Calculated properties

## α-cristobalite SiO$_2$(101) surface with 4.9 single silanol groups per nm², gain peak (mostly the antisymmetric C-H stretch of CH3 bonded to Al) in the infrared difference spectrum (after less before, reacting groups only, field normal to the surface, 20 cm-1 line width) of the step Hf-O-H* + AlMe3 → Hf-O-AlMe2* + CH4 (earlier: HfCl4 binds at O-H and loses Cl as HCl, then H2O replaces the grafted group's Cl with OH, releasing HCl (three times)), 1.6 nm² per periodic cell
r²SCAN+rVV10 results
remark: not checked against measurements; the product may have lower forms
infrared intensity per cell of a single line as high as the gain peak: 20 km/mol